Simulation summary

When Ti(NMe2)4 adsorbed on fluorinated rutile TiO2(110), with 5.2 terminal F and 5.2 bridging F per nm² (coverage 0.87 per nm², reacted: its Ti on 2 F, rearranged, and in the adsorbate 1 N-N bond formed) is calculated with RPBE-D3//r2SCAN+rVV10 (remark: not checked against measurements; electrons probably enter the slab's conduction band, so it's sensitive to the cell and method; depends on the slab's thickness; the surface is metastable, as it has a lower form; other products may be lower), the reactive chemisorption energy, gas-phase reference (negative = exothermic) is -2.54 eV. When the reaction Si-O + HBr → Si-Br + H-O of one molecule with one Si-O bond in amorphous silicon oxycarbide with 9% C and no H (modelled as Si42C10O64) (at one 1.63 Å bond picked as typical, with the attacked Si bonded to 4 O, and the leaving O to 2 Si at an angle of 134° to the bond, in the product) is calculated with r2SCAN+rVV10 (remark: the glass is a bond-switching model; the attacked bond doesn't fully break), the attacked-Si Bader charge is 3.14 e, the QTAIM charge of the leaving O atom is -1.53 e, the QTAIM charge of the molecule's Br atom is -0.67 e and the net Bader charge on the transferring H is 0.68 e. We ran DFT-HSE06 on Ca on Al's site next to a vacancy of N in wurtzite AlN (space group P63mc) (charge +1, spin 1/2, about Cs symmetry, nucleus: Al with 3 N at 1.82 to 1.85 Å, with the most spin, mean of 2 alike) (remark: the isotropic part lacks core polarization) and found that its ²⁷Al principal hyperfine constant Aii (smallest in magnitude) is 67.9 MHz, its intermediate-magnitude principal component of A(²⁷Al) is 68.4 MHz and its largest-magnitude principal component of A(²⁷Al) is 117 MHz. When an O atom (bonded to 2 In and 1 Ga; 3.16 Å from the defect) at an O vacancy (charge 0; the missing O was bonded to 1 In, 2 Ga and 1 Zn; nearest metals In at 1.6 Å, Ga at 1.7 Å, Ga at 2.3 Å, Zn at 2.8 Å and Ga at 3.4 Å) in a-InGaZnO (In:Ga:Zn = 2:3:1) is calculated with LAK on r2SCAN geometries (remark: such values missed their lab check; a learned potential made the glass), the ¹⁷O NMR quadrupolar coupling parameter C_Q is 4.26 MHz. When the reaction O-H* + BCl3 + H2O → O-BCl2* + HCl + H2O (first ligand exchange) on α-cristobalite SiO2(101) with a single-silanol density of 4.9 nm⁻² (A_cell = 1.63 nm²) is calculated with transition-state theory on rev-vdW-DF2//r2SCAN+rVV10 (remark: r2SCAN+rVV10 missed its lab check on barriers; the products lie above the transition state), the log10(k/s⁻¹) for barrier crossing from an intermediate at 100 °C is 7.6, the log10(k/s⁻¹) for barrier crossing from an intermediate at 200 °C is 9.0, the log10(k/s⁻¹) for barrier crossing from an intermediate at 300 °C is 9.9 and the log10(k/s⁻¹) for barrier crossing from an intermediate at 400 °C is 10.5. We ran RPBE//rev-vdW-DF2 on the reaction Ni(tmeda)Cl2* + Al(N(CH3)2)2* → Ni(tmeda)Cl* + Al(N(CH3)2)2Cl* on Al-terminated NiAl(100) (tmeda: tetramethylethylenediamine) (remark: this method puts whole depositions too far uphill) and found that its surface reaction energy ΔE, each adsorbate in its own cell is -0.53 eV. When a Ga atom (bonded to 3 O at 1.80 to 1.95 Å and 1 N at 1.92 Å; bonded to the added N; 1.9 Å into the amorphous InGa3Zn2O8 from the interface) at an O vacancy with 2 N in place of 2 O beside it (charge +6; 0.5 Å into the amorphous InGa3Zn2O8 from the interface) in a stack of a-HfO2 on a-InGa3Zn2O8 is calculated with HSE06 ΔSCF (remark: atoms' shifts narrowly missed their lab check; one small model of the interface; includes a wider rearrangement of the stack; an unsure alignment; atoms move off their sites; the defect has rebonded away from its first site), the defect-induced shift in the Ga 2p binding energy of the same atom is 1.32 eV. We ran ωB97X-D3(BJ) on the product complex of the gas-phase ligand exchange WBr5 + Al(CH3)3 → W(CH3)Br4 + Al(CH3)2Br (doublet) and found that its Al-Br bond distance (bond that forms during the reaction) is 2.44 Å and its Mayer bond order of the Al–Br bond formed in the reaction is 0.61. We ran r2SCAN on HSE06 geometries on the H(i)–N(O) center in HfO2 (space group Pca21) (charge -1, spin 1/2, on the O site with 3 Hf at a mean 2.10 Å, about C1 symmetry, nucleus: Hf with 7 O at 2.06 to 2.26 Å, with the most spin) (remark: this charge is never the stable one; the electron may be partly the host's own) and found that its Voronoi atomic spin population ρ is 0.248 electrons. When SiH2SiH2* → 2 SiH2* over O-covered, Si-terminated Mo3Si(110) at an O density of 5.9 nm⁻² (slab cell with a surface area of 1.35 nm²) is calculated with harmonic transition-state theory on r2SCAN+rVV10//rev-vdW-DF2 (remark: the same calculation in rev-vdW-DF2 missed its lab check on clean surfaces' barriers; the layer rearranges into a higher form than its reference, and a lower one may exist; the saddle has no imaginary mode on a rigid slab), the common logarithm of the rate constant of the back reaction in s⁻¹ per site, at 300 °C and unit coverages is 6.6. We ran B3LYP-D4/C-PCM on the breaking of the Si-N bond by OH⁻(aq) in SiN_x modeled as the cluster SiF3-N(SiH3)2 (no further explicit waters, etchant at 1 mol/L, associative path) (remark: this method missed its lab check; with so few waters the barrier may be far off; ωB97M-V's Si-N barriers are far below those from measured etch rates) and found that its Gibbs free energy increase at 25 °C between the two points that define the ωB97M-V barrier is 99.5 kJ mol⁻¹. We ran HSE06 on r2SCAN geometries on a Zn atom (bonded to 4 O; to 5 O without the defect; 2.64 Å from the defect) at interstitial H (charge -1; as H on metal; nearest metals In at 1.8 Å, In at 1.9 Å, Zn at 2.6 Å, In at 3.2 Å and Zn at 3.5 Å) in amorphous In-Zn oxide (In:Zn = 2:1) (remark: such values missed their lab check; a learned potential made the glass; usually not the lowest form at this charge) and found that its C_Q(⁶⁷Zn) is 22.5 MHz. When gaseous V(OH)(OEt)3⁻ (triplet, anion of: triethoxo(hydroxo)vanadium) is calculated with ωB97X-D3(BJ), the shortest center-to-ligand V-O distance is 1.888 Å, the largest V–O separation between centre and ligand is 1.896 Å, the θ_min(O–V–O) is 105 ° and the widest angle at vanadium between two V–O bonds is 117 °. We ran r2SCAN+rVV10 on the band of the rock of CH3 bonded to N (the highest in wavenumber of 3 such; 2 modes per cell) at the reacting site after the step N-H* + HfCp(NMe2)3 → N-Hf(C5H5)(NMe2)2* + HNMe2 on β-Si3N4(0001) with 6.0 NH2 and 6.0 NH per nm² (1.5 nm² cell) (remark: the product may have lower forms) and found that its relative weight of the specified vibration in the band is 69 %. We ran RPBE on a 5-atom Mn cluster on bare CoSi2(111), ending in a Si-Co-Si trilayer (most stable configuration found, no reaction with the surface) (remark: the same calculation in r2SCAN+rVV10 missed its lab check; the flat form isn't level) and found that its energy gain per atom on clustering of isolated adatoms (positive if clustering is favorable) is -0.67 eV, its ΔE for detaching one adatom to infinite separation on the surface is -1.49 eV and its binding energy per atom relative to free atoms (positive = bound) is 3.26 eV. When an O atom (bonded to 4 In; 3.49 Å from the defect) at an O vacancy (charge +2; the missing O was bonded to 2 In and 2 Zn; nearest metals Zn at 2.2 Å, In at 2.5 Å, Zn at 2.6 Å, In at 2.7 Å and Zn at 3.6 Å) in a-InGaZnO (In:Ga:Zn = 3:1:1) is calculated with DFT-r2SCAN (remark: not checked against measurements; a learned potential made the glass; without the cell's charged background, about 0.2 eV higher per unit of positive charge; with the core hole its sign may differ), the O 1s BE shift (initial state only) vs. mean O BE of the defect-free film is 0.78 eV and the defect-induced initial-state shift in the O 1s binding energy of the same atom is 0.18 eV. When a Zn atom (bonded to 4 O at 1.95 to 2.06 Å) in a-GaZnO (Ga:Zn = 1:1) (defect-free, melt-quenched sample 6) is calculated with DFT-r2SCAN (remark: such values missed their lab check; a learned potential made the glass), the C_Q(⁶⁷Zn) is 7.4 MHz and the ηQ is 0.03. We ran HSE06 on r2SCAN geometries on an O atom (bonded to 3 In and 1 Ga; 3.94 Å from the defect) at interstitial H (charge +1; as a hydroxyl; nearest metals Zn at 2.5 Å, In at 2.8 Å, In at 2.9 Å, In at 2.9 Å and In at 3.0 Å) in a-InGaZnO (In:Ga:Zn = 10:1:1) (remark: such values missed their lab check; a learned potential made the glass; the sign means little, as η is near 1) and found that its ¹⁷O NMR quadrupolar coupling parameter C_Q is -2.34 MHz. When a Ga vacancy near the interface of pseudomorphic Al0.25Ga0.75N on GaN(0001) (1.6 Å into the GaN from interface 2, the N face, (000-1), of GaN against Al0.25Ga0.75N, at a site bonded to 4 N) is calculated with HISS (remark: one site in one model; the defect moves or rebonds away from this site; the same calculation in HSE06 missed its lab check), the Hubbard U of the defect level, U_eff, with q = +3 as the middle charge state is 1.16 eV. We ran DFT-r2SCAN on monoclinic Ga2O3 (β phase, C2/m) with a substitutional Bi density of 6.3×10²⁰/cm³ (1.67% of the Ga lattice sites) (neutral dopant in a periodic supercell, site coordinated by 6 O, undoped r2SCAN lattice parameters, without SOC) (remark: not checked against measurements) and found that its scattering potential of the dopant for conduction electrons (product of cell volume and r.m.s. matrix element, wave vector change 0.56 Å⁻¹, 0.92 eV from the band edge) is 110 eV Å³. We ran DFT-r2SCAN on the point defect Tc(In) in cubic InP (space group F-43m) (net magnetization 1 μB (q = +1), 0 μB (q = 0)) (remark: such values missed their lab check) and found that its E_rel (q = +1, from the q = 0 geometry) is 0.08 eV, its Huang–Rhys factor for lattice relaxation after the charge-state change 0 → +1, evaluated in charge state +1 is 4.0, its effective phonon energy at charge +1, +1/0 configuration coordinate is 17 meV, its E_rel (q = 0, from the q = +1 geometry) is 0.09 eV, its Huang–Rhys factor for lattice relaxation after the charge-state change +1 → 0, evaluated in charge state 0 is 4.0 and its effective phonon energy at charge 0, +1/0 configuration coordinate is 18 meV. When the gas-phase abstraction Rh(Me-amd)(CO)2 + H → Rh(CH3NC(CH2)NCH3)(CO)2 + H2 (Me-amd: N,N'-dimethylacetamidinate) is calculated with ωB97M-V//ωB97X-D3(BJ) (remark: this method missed its lab check on transition metals' reaction enthalpies), the ΔGr at 1 bar and 400 °C is -39.4 kJ mol⁻¹. We ran DFT-HSE06 on a Ge atom (bonded to 1 N at 1.92 Å and 3 Ge at 2.46 to 2.60 Å; bonded to the added N; 1.9 Å into the Ge from the interface) at a Ge dangling bond (backed by three Ge) with N in place of the Ge (charge 0; 1.2 Å into the Ge from the interface) in a stack of (001)Ge/Al2O3 structure (remark: one small model of the interface) and found that its net charge on Ge from ground-state IAO population analysis is 0.36 e. We ran HSE06 (partly with r2SCAN force constants) + T-matrix and Boltzmann transport on Mo on In's site in wurtzite InN (space group P63mc) (charge +3, no free-carrier scattering, 1e20 defects/cm³) (remark: the same calculation in r2SCAN missed its lab check on dopants that give free carriers; the defect's scattering is probably a little low; the change in the bonds probably reaches beyond the atoms calculated; from a small supercell, whose images affect the defect strongly) and found that its ⟨τph-def⁻¹⟩ at 0.5 THz (IFC perturbation only) is 0.021 ns⁻¹, its ⟨τph-def⁻¹⟩ at 1 THz (IFC perturbation only) is 0.37 ns⁻¹, its ⟨τph-def⁻¹⟩ at 1.5 THz (IFC perturbation only) is 2.3 ns⁻¹, its ⟨τph-def⁻¹⟩ at 2 THz (IFC perturbation only) is 9.0 ns⁻¹, its ⟨τph-def⁻¹⟩ at 3 THz (IFC perturbation only) is 73 ns⁻¹ and its ⟨τph-def⁻¹⟩ at 4 THz (IFC perturbation only) is 91 ns⁻¹.